Computed values

The reaction O-H* + Ru(tmm)(CO)3 → O-Ru(CO)3(tmm·H)* (Ru(tmm)(CO)3 = tricarbonyl(trimethylenemethane)ruthenium) at a full inhibitor layer of 3-hexyne (bound by hexyne + H* → C6H11*; 2.7 per nm²) on amorphous TiO2 with 4.1 OH per 100 Å² of surface (lateral cell area 1.46 nm², under 10 Pa of gas) was studied in transition-state theory on rev-vdW-DF2//r2SCAN+rVV10 (remark: not checked against measurements; one patch of a glass that a learned potential made; the product can fall back, so it assumes a further step that takes 1 s; with estimated vibrations), where its log10 of the net rate per site in s⁻¹ at 150 °C, for this reaction in the absence of competing ones equals -23.6, its log10 of the net rate per site in s⁻¹ at 250 °C, for this reaction in the absence of competing ones equals -21.8 and its log10 of the net rate per site in s⁻¹ at 350 °C, for this reaction in the absence of competing ones equals -20.5.
The reaction MoO2Br2 → MoO2Br* + Br* on amorphous HfO2 with 6.7 OH per nm² (1.19 nm² cell, gas at 10 Pa) was studied in transition-state theory on ωB97M-V//r2SCAN+rVV10 (remark: r2SCAN+rVV10 missed its lab check on sticking probabilities; a lower path may exist; one patch of a glass that a learned potential made; other bonds change too; the product can fall back, so it assumes a further step that takes 1 s; the saddle may be that of another motion; with estimated vibrations), where its log10 of the net rate per site in s⁻¹ at 150 °C, for this reaction in the absence of competing ones equals -2.2, its log10 of the net rate per site in s⁻¹ at 250 °C, for this reaction in the absence of competing ones equals -1.7, its log10 of the net rate per site in s⁻¹ at 350 °C, for this reaction in the absence of competing ones equals -1.3 and its log10 of the net rate per site in s⁻¹ at 450 °C, for this reaction in the absence of competing ones equals -1.9.
Within transition-state theory on optB88-vdW//r2SCAN+rVV10, the reaction O-H* + Mo(C6H6)2 → O-Mo(C6H6)(C6H6·H)* at a full inhibitor layer of bis(dimethylamino)dimethylsilane (bound by SiMe2(NMe2)2 + H* → SiC4H12N* + C2H7N; 2.1 per nm²) on amorphous SiO2 with 4.1 OH per 100 Å² of surface (lateral cell area 1.45 nm², under 10 Pa of gas) (remark: not checked against measurements; a structure isn't fully relaxed; one patch of a glass that a learned potential made; the product can fall back, so it assumes a further step that takes 1 s; the slab has a lower form; with estimated vibrations) is found to have a log10 of the net rate per site in s⁻¹ at 150 °C, for this reaction in the absence of competing ones of -23.1, a log10 of the net rate per site in s⁻¹ at 250 °C, for this reaction in the absence of competing ones of -21.4 and a log10 of the net rate per site in s⁻¹ at 350 °C, for this reaction in the absence of competing ones of -20.2.
The reaction MoCl5 → MoCl4* + Cl* on clean, unfunctionalized surface of amorphous Al2O3 (lateral cell area 1.11 nm², under 10 Pa of gas) was studied in transition-state theory on optB88-vdW//r2SCAN+rVV10 (remark: r2SCAN+rVV10 missed its lab check on sticking probabilities; an upper limit; no saddle was found; one patch of a glass that a learned potential made; the adsorbed molecule has a nearly broken bond), where its log10 of the net rate per site in s⁻¹ at 150 °C, for this reaction in the absence of competing ones equals 4.2, its log10 of the net rate per site in s⁻¹ at 250 °C, for this reaction in the absence of competing ones equals 4.1, its log10 of the net rate per site in s⁻¹ at 350 °C, for this reaction in the absence of competing ones equals 4.1 and its log10 of the net rate per site in s⁻¹ at 450 °C, for this reaction in the absence of competing ones equals 4.1.
The reaction Ru(EtCp)2 → Ru(EtCp)* + EtCp* (Ru(EtCp)2 = bis(ethylcyclopentadienyl)ruthenium) on clean Cu(111) (lateral cell area 0.88 nm², under 10 Pa of gas) was studied in transition-state theory on optB88-vdW//r2SCAN+rVV10 (remark: r2SCAN+rVV10 missed its lab check on sticking probabilities; crowded by its periodic images; from a constrained structure, not a true saddle; the product can fall back, so it assumes a further step that takes 1 s; with estimated vibrations), where its log10 of the net rate per site in s⁻¹ at 150 °C, for this reaction in the absence of competing ones equals -8.3, its log10 of the net rate per site in s⁻¹ at 250 °C, for this reaction in the absence of competing ones equals -8.7, its log10 of the net rate per site in s⁻¹ at 350 °C, for this reaction in the absence of competing ones equals -9.3 and its log10 of the net rate per site in s⁻¹ at 450 °C, for this reaction in the absence of competing ones equals -9.7.
Within transition-state theory on rev-vdW-DF2//r2SCAN+rVV10, the reaction Hf(NMe2)4 → Hf(NMe2)3* + NMe2* (Hf(NMe2)4 = tetrakis(dimethylamido)hafnium) at a full inhibitor layer of butylphosphonic acid (bound by BuPO3H2 → PC4H10O3* + ½ H2; 5.9 per nm²) on bare Mo(110) (1.54 nm² cell, gas at 10 Pa) (remark: not checked against measurements; a structure isn't fully relaxed; a surface atom is drawn up, over an unknown barrier; an inhibitor lifts off the surface, over an unknown barrier; from a constrained structure, not a true saddle; includes a rearrangement of the surface; its electronic state is in doubt; the final products' energy is unknown; the inhibitors move aside, over an unknown barrier; the top may be a constrained point on the way into the layer; with estimated vibrations) is found to have a log10 of the net rate per site in s⁻¹ at 150 °C, for this reaction in the absence of competing ones of -75.7, a log10 of the net rate per site in s⁻¹ at 250 °C, for this reaction in the absence of competing ones of -62.4 and a log10 of the net rate per site in s⁻¹ at 350 °C, for this reaction in the absence of competing ones of -53.4.
Within transition-state theory on optB88-vdW//r2SCAN+rVV10, the reaction Si-H* + PH3 → Si-PH2* + H2 on Si0.5Ge0.5(100)-(2×1) slab with one H adsorbed on each atom of the surface dimers (lateral cell area 1.22 nm², under 10 Pa of gas) (remark: r2SCAN+rVV10 missed its lab check on sticking probabilities; one random arrangement of the alloy; with estimated vibrations) is found to have a log10 of the net rate per site in s⁻¹ at 150 °C, for this reaction in the absence of competing ones of -20.6, a log10 of the net rate per site in s⁻¹ at 250 °C, for this reaction in the absence of competing ones of -16.4, a log10 of the net rate per site in s⁻¹ at 350 °C, for this reaction in the absence of competing ones of -13.6 and a log10 of the net rate per site in s⁻¹ at 450 °C, for this reaction in the absence of competing ones of -11.5.
The reaction RuO4 → RuO3* + O* at a full inhibitor layer of butanethiol (bound by BuSH → C4H9S* + ½ H2; 5.7 per nm²) on clean Ru(0001) (lateral cell area 1.57 nm², under 10 Pa of gas) was studied in transition-state theory on optB88-vdW//r2SCAN+rVV10 (remark: not checked against measurements; each molecule is taken to wait as the bound ion; from a constrained structure, not a true saddle; the adsorbed precursor is ionized, so this holds only at about one per cell; the inhibitors move aside, over an unknown barrier; the rate leaves out the wait in a deeper state, so may be far too fast; the top may be a constrained point on the way into the layer; with estimated vibrations), where its log10 of the net rate per site in s⁻¹ at 150 °C, for this reaction in the absence of competing ones equals -4.5, its log10 of the net rate per site in s⁻¹ at 250 °C, for this reaction in the absence of competing ones equals -2.1 and its log10 of the net rate per site in s⁻¹ at 350 °C, for this reaction in the absence of competing ones equals -1.6.
Within transition-state theory on r2SCAN+rVV10, the reaction Hf(NMe2)4 → C8H23HfN4* + H* (by C-H scission; Hf(NMe2)4 = tetrakis(dimethylamido)hafnium) at a full inhibitor layer of butylamine (bound by BuNH2 → C4H10N* + ½ H2; 6.1 per nm²) on clean W(110) (lateral cell area 1.48 nm², under 10 Pa of gas) (remark: not checked against measurements; from a constrained structure, not a true saddle; the final products' energy is unknown; the inhibitors move aside, over an unknown barrier; with estimated vibrations) is found to have a log10 of the net rate per site in s⁻¹ at 150 °C, for this reaction in the absence of competing ones of -79.6, a log10 of the net rate per site in s⁻¹ at 250 °C, for this reaction in the absence of competing ones of -65.7 and a log10 of the net rate per site in s⁻¹ at 350 °C, for this reaction in the absence of competing ones of -56.2.
The reaction NMe3 → C3H9N* (in which the surface's N-Si bond parts; NMe3 = trimethylamine) on a-Si3N4 with 4.3 NH2/nm² and 4.3 NH/nm² (lateral cell area 1.16 nm², under 10 Pa of gas) was studied in transition-state theory on ωB97M-V//r2SCAN+rVV10 (remark: r2SCAN+rVV10 missed its lab check on sticking probabilities; its edge-sharing tetrahedra may be unusually reactive; one patch of a glass that a learned potential made; other bonds change too; the product can fall back, so it assumes a further step that takes 1 s; the slab has a lower form), where its log10 of the net rate per site in s⁻¹ at 150 °C, for this reaction in the absence of competing ones equals -9.9, its log10 of the net rate per site in s⁻¹ at 250 °C, for this reaction in the absence of competing ones equals -10.5, its log10 of the net rate per site in s⁻¹ at 350 °C, for this reaction in the absence of competing ones equals -11.0 and its log10 of the net rate per site in s⁻¹ at 450 °C, for this reaction in the absence of competing ones equals -11.3.
The reaction Ru(tmm)(CO)3 → Ru(tmm)(CO)2* + CO* (Ru(tmm)(CO)3 = tricarbonyl(trimethylenemethane)ruthenium) at a full inhibitor layer of methanethiol (bound by MeSH → CH3S* + ½ H2; 6.2 per nm²) on bare TiN(100) slab (lateral cell area 1.78 nm², under 10 Pa of gas) was studied in transition-state theory on optB88-vdW//r2SCAN+rVV10 (remark: not checked against measurements; from a constrained structure, not a true saddle; the product can fall back, so it assumes a further step that takes 1 s; with estimated vibrations), where its log10 of the net rate per site in s⁻¹ at 150 °C, for this reaction in the absence of competing ones equals -23.9, its log10 of the net rate per site in s⁻¹ at 250 °C, for this reaction in the absence of competing ones equals -21.9 and its log10 of the net rate per site in s⁻¹ at 350 °C, for this reaction in the absence of competing ones equals -20.6.
Within transition-state theory on rev-vdW-DF2//r2SCAN+rVV10, the reaction RuEt(CO)2* + H2 → RuH(CO)2* + C2H6 (with further changes of bonds) on Si(100)-(2×1), with one H on each dimer atom, carrying the product of Si-H* + RuCpEt(CO)2 → Si-RuEt(CO)2* + CpH (lateral cell area 1.18 nm², under 10 Pa of gas) (remark: not checked against measurements; a lower path may exist; includes a rearrangement of the surface; other bonds change too) is found to have a log10 of the net rate per site in s⁻¹ at 150 °C, for this reaction in the absence of competing ones of 1.9, a log10 of the net rate per site in s⁻¹ at 250 °C, for this reaction in the absence of competing ones of 2.1, a log10 of the net rate per site in s⁻¹ at 350 °C, for this reaction in the absence of competing ones of 2.1 and a log10 of the net rate per site in s⁻¹ at 450 °C, for this reaction in the absence of competing ones of 2.2.
Within transition-state theory on optB88-vdW//r2SCAN+rVV10, the reaction O-H* + Hf(NMe2)4 → O-Hf(NMe2)3* + HNMe2 (Hf(NMe2)4 = tetrakis(dimethylamido)hafnium) at a full inhibitor layer of butanethiol (bound by BuSH + OH* → C4H9S* + H2O; 3.0 per nm²) on hydroxylated m-ZrO2(-111), bridging OH coverage 4.5 nm⁻² (lateral cell area 1.33 nm², under 10 Pa of gas) (remark: not checked against measurements; with estimated vibrations) is found to have a log10 of the net rate per site in s⁻¹ at 150 °C, for this reaction in the absence of competing ones of -11.7, a log10 of the net rate per site in s⁻¹ at 250 °C, for this reaction in the absence of competing ones of -11.0 and a log10 of the net rate per site in s⁻¹ at 350 °C, for this reaction in the absence of competing ones of -10.5.